Calculated properties

## K$_{2}$MgBrClI$_{2}$ (Immm)
GGA-PBEsol results
lowest optical phonon frequency at Γ (imaginary shown as negative): 36.46 cm^-1
ε$_{∞}$ (isotropic average): 3.254
isotropically averaged refractive index n(λ → ∞): 1.804

## TiNiPd$_{2}$ (P4/mmm), at 6 GPa
HSE results
DOS near E$_{F}$ (about ±0.2 eV): 0.265 states/eV per atom
Fermi velocity averaged over the Fermi surface: 3.280 10⁵ m/s

## ZrSnO4 (Cmmm), 1 + 1 superlattice
PET-MAD-S 1.6 (machine-learned potential) results
mean κ$_{lat}$ (T = 300 K): 29.64 W/m-K
average lattice thermal conductivity of the isotopically pure crystal at 300 K: 30.54 W/m-K

## CdAl$_{4}$P$_{4}$Te (R3m)
HSE results
calculated bandgap: 0.85 eV

## Pb$_{3}$SnSe$_{4}$ (R$\bar{3}$m), biaxial ε$_{∥}$ = -3%, (0001) plane
BEEF-vdW results
average volume per atom: 29.4 Å³/atom

## TiIrPtAu (Pmmm), on the lattice of TiIrPtNi
r²SCAN results
DOS near E$_{F}$ (about ±0.2 eV): 0.322 states/eV per atom
Fermi velocity averaged over the Fermi surface: 3.435 10⁵ m/s

## W4Rh (R-3m), on the lattice of Nb4Rh
GGA-PBEsol results
DOS near E$_{F}$ (about ±0.2 eV): 1.222 states/eV per atom
unscreened plasma energy averaged over polarisation directions: 4.886 eV
ω$_{p}$ (basal plane): 4.624 eV
orientationally averaged ρλ figure of merit: 8.048 10⁻¹⁶ Ω m²
in-plane ρ$_{0}$ × λ (⊥ c): 8.706 10⁻¹⁶ Ω m²
ρ$_{0}$ × λ (∥ c): 6.991 10⁻¹⁶ Ω m²

## ordered Ga$_{0.8}$Al$_{0.2}$P$_{0.6}$As$_{0.4}$ (R3m), biaxial ε$_{∥}$ = -1.5%, (10$\bar{1}$0) plane
GGA-PBEsol results
average volume per atom: 20.7 Å³/atom

## Sr3Ga2SnGe (Imm2)
SevenNet-l3i5 (machine-learned potential) results
formation energy from the elements: -0.58 eV/atom

## K2CaBr4 (C2/m)
optB86b-vdW results
remark: doubtful: it includes the strain energy of another functional's geometry
formation energy from the elements: -2.16 eV/atom

## CdO2Sr (P3121), lattice parameters set to SrZnO2 values
r²SCAN+D4 results
remark: without LO-TO splitting
maximum zone-center phonon frequency (no LO-TO splitting): 686 cm^-1

## cubic spinel Ge$_{3}$N$_{4}$
r²SCAN+D3(BJ)-ATM results
calculated bandgap: 2.71 eV

## Sc2CS (R3m), -1% biaxial strain in the (0001) plane
PBEsol on HSE06 bands with spin–orbit coupling results
remark: doubtful
direction-averaged μ$_{e}$ at 300 K: 484.3 cm²/Vs
average electron mobility in the strained plane at 300 K: 607.8 cm²/Vs
isotropically averaged hole mobility (T = 300 K): 184.0 cm²/Vs
average hole drift mobility in the plane of strain at 300 K: 209.2 cm²/Vs
μ$_{p}$ normal to the strained plane at 300 K: 133.6 cm²/Vs

## TiNiAl$_{2}$ (P4/mmm)
mBEEF results
average volume per atom: 13.8 Å³/atom

## Ca$_{3}$AsBrCl$_{2}$ (P4/mmm)
rVV10 results
bulk modulus B$_{0}$: 40 GPa

## Na2CuAs (Cmcm), +2% uniaxial strain along [001]
GGA-PBEsol results
lowest optical phonon frequency at Γ (imaginary shown as negative): 88.18 cm^-1